Computed values

## Ga(OH)2(H2O)-PH2 + Cl2 reaction in water (Ga–P bond oxidation, cluster model of GaP), 3 further explicit waters, etchant at 1 mol/L, multistep oxidation
PBE0-D3(BJ)/SMD//B3LYP-D4 results
remark: this method missed its lab check; includes the metal's uptake of water; the metal may hold too few waters
Gibbs energy of the intermediate relative to the separated reactants (with the bond whole and no new group other than water on the metal after the oxidant has split, 25 °C): -218.2 kJ/mol

## aqueous cleavage of the Si-O bond of Si(CH3)2-O in the ring Si(CH3)2O(SiH2O)3 (a cluster model of a low-k organosilicate) by acid hydrolysis with H3O⁺, 3 further explicit waters, etchant at 1 mol/L, associative path
LC-ωPBE-D3(BJ)/SMD//B3LYP-D4 results
remark: this method missed its lab check; a structure keeps a stray imaginary mode; probably too high, as the hydronium must stay beside the bond
Gibbs energy of the intermediate relative to the separated reactants (adduct, 25 °C): 101.3 kJ/mol

## H3O⁺-mediated hydrolytic cleavage of the Si–Si bond in the silicon model cluster Si(SiH3)2F-SiH3 in aqueous acid, 3 further explicit waters, etchant at 1 mol/L, associative path
PBE0-D3(BJ)/SMD//B3LYP-D4 results
remark: this method missed its lab check; a structure keeps a stray imaginary mode; probably too high, as the hydronium must stay beside the bond
Gibbs energy of the intermediate relative to the separated reactants (adduct, 25 °C): 97.2 kJ/mol

## the aqueous cleavage of the Si-Si bond of SiH2(SiH3)-SiH3 (a cluster model of silicon) by HF, 1 further explicit water, etchant at 1 mol/L, associative path
r²SCAN-D4/SMD//B3LYP-D4 results
remark: this method missed its lab check; a structure keeps a stray imaginary mode
Gibbs energy of the intermediate relative to the separated reactants (adduct, 25 °C): 132.0 kJ/mol